Calculated properties

## KH (potassium hydride) [Pm3̄m, #221], lattice fixed to that of RbH
DFT (PBEsol) results
remark: without LO-TO splitting
top optical phonon: 257 cm⁻¹